Simulation summary

LiCoMo₂O₈ in C2/c by PBE+U -> maximum spin magnetic moment on a single atom 3.060 μ_B
Cd₂SbVO₆ in Cmc2₁ by DFT-r2SCAN -> maximum spin magnetic moment on a single atom 1.710 μ_B
MoVSe₄ in P-6m2 by rev-vdW-DF2 -> maximum spin magnetic moment on a single atom 0.833 μ_B
CuGaO2 in P3m1 by DFT (LDA) -> maximum spin magnetic moment on a single atom 0.036 μ_B
Li2CoOF2 in P4/nmm by DFT-r2SCAN -> maximum spin magnetic moment on a single atom 2.680 μ_B
MnCdTe₂ in R3m, magnetic moments reversed on every other (0001) plane by DFT-PBEsol -> maximum spin magnetic moment on a single atom 4.231 μ_B, energy difference ΔE with respect to the ferromagnetically initialised state -19.08 meV per Mn atom
CdMnCl₄, atomically thin sheet, biaxial in-plane strain ε = +3.6% by DFT-PBEsol -> maximum spin magnetic moment on a single atom 4.341 μ_B, E(ε) − E(0) 11.56 meV/atom, avg. in-plane σ_2D (tension > 0) 1.406 N/m
NaMnIrO₄ in P4₃22 by PBE+U -> maximum spin magnetic moment on a single atom 4.420 μ_B